Compound & System & Theory & Remark & ¹⁷O C_Q [MHz] \\
\hline
amorphous InGaZnO4 & O atom (bonded to 1 In and 2 Ga; 3.30 Å from the defect) at an O vacancy holding one H (charge +1; as H on metal; the missing O was bonded to 3 In and 1 Ga; nearest metals In at 2.2 Å, Ga at 2.3 Å, In at 2.3 Å, In at 2.7 Å and Ga at 3.6 Å) & LAK on r2SCAN geometries & such values missed their lab check; a learned potential made the glass & 4.53 \\